Cs2Y2Hg2Se5S (Amm2) | PBE0@PBE | calculated band gap: 3.07 eV
FeSb (P63/mmc, hexagonal), (10-10) surface, 13.7 Å slab | PBE | DOS within ~0.2 eV of EF: 1.123 states/eV per atom | electron spin polarization in an energy window around EF: -57.69 % | largest on-site spin moment: 1.883 μ_B